formula & symmetry & case & theory & remark & energy measured from that of the P3m1 ordering with an unlike-pair fraction of 14% [meV per atom] \\
\hline
hexagonal Mo$_2$S$_3$Te & P$\bar{6}$m2, No. 187 & ordered, space group P3m1, 12% unlike pairs & PET-OMAD-S (machine-learned potential) & doubtful: it includes the strain energy of another functional's geometry & 6.922 \\